Computed values

Compound  System  Method  Remark  Total electron-impact ionization cross section at 10 eV [Å²]  Total electron-impact ionization cross section at 12 eV [Å²]  Total electron-impact ionization cross section at 15 eV [Å²]  Total electron-impact ionization cross section at 20 eV [Å²]  Total electron-impact ionization cross section at 30 eV [Å²]  Total electron-impact ionization cross section at 50 eV [Å²]
gaseous CrH2  name: chromium dihydride  binary-encounter-Bethe (BEB) theory on Hartree-Fock orbitals with an ωB97M-V threshold  not checked against measurements; its ionization threshold is unsure; Hartree-Fock's electronic state may differ from DFT's  0.270  0.865  1.83  3.14  4.51  5.28
gaseous VI3  name: vanadium triiodide  binary-encounter-Bethe (BEB) theory on Hartree-Fock orbitals with an ωB97M-V threshold  not checked against measurements; its ionization threshold is unsure; Hartree-Fock's electronic state may differ from DFT's  0.153  1.51  5.20  9.97  15.1  18.0
gaseous TeEtCl  name: chloro(ethyl)tellurium  binary-encounter-Bethe (BEB) theory on Hartree-Fock orbitals with an ωB97M-V threshold  not checked against measurements  0.558  1.30  2.96  6.15  10.3  13.4
gaseous AsH2(NHtBu)  name: (tert-butylamino)arsine  binary-encounter-Bethe (BEB) theory on Hartree-Fock orbitals with an ωB97M-V threshold  not checked against measurements  0.302  0.983  2.55  6.40  12.0  16.6
gaseous ReCl5  name: rhenium pentachloride  binary-encounter-Bethe (BEB) theory on Hartree-Fock orbitals with an ωB97M-V threshold  not checked against measurements; its ionization threshold is unsure; Hartree-Fock's electronic state may differ from DFT's  0.0413  0.325  1.92  6.35  12.6  17.7
gaseous SnMeI3  name: triiodo(methyl)tin  binary-encounter-Bethe (BEB) theory on Hartree-Fock orbitals with an ωB97M-V threshold  not checked against measurements  0.120  1.98  6.04  11.6  17.9  21.6
gaseous InF(NH2)2  name: diamidofluoroindium  binary-encounter-Bethe (BEB) theory on Hartree-Fock orbitals with an ωB97M-V threshold  not checked against measurements  0.00257  0.300  0.982  2.70  5.44  8.33
gaseous ZnMe(NSi2H6)  name: (disilylamido)(methyl)zinc  binary-encounter-Bethe (BEB) theory on Hartree-Fock orbitals with an ωB97M-V threshold  not checked against measurements  0.110  0.515  2.13  5.79  10.9  14.7
gaseous PBr3  name: phosphorus tribromide  binary-encounter-Bethe (BEB) theory on Hartree-Fock orbitals with an ωB97M-V threshold  not checked against measurements  0.0246  0.595  2.74  6.63  11.2  14.4
gaseous IrOBr2  name: dibromooxoiridium  binary-encounter-Bethe (BEB) theory on Hartree-Fock orbitals with an ωB97M-V threshold  not checked against measurements; its ionization threshold is unsure; Hartree-Fock's electronic state may differ from DFT's  0.0226  0.248  1.73  4.74  8.85  12.2
gaseous AuCl(C2H4)  name: chloro(ethylene)gold  binary-encounter-Bethe (BEB) theory on Hartree-Fock orbitals with an ωB97M-V threshold  not checked against measurements; Hartree-Fock's electronic state may differ from DFT's  0.0856  0.814  2.39  5.39  9.67  13.2
gaseous 1,4-C6H4F2  name: 1,4-difluorobenzene  binary-encounter-Bethe (BEB) theory on Hartree-Fock orbitals with an ωB97M-V threshold  not checked against measurements  0.105  0.674  1.54  3.47  7.34  11.2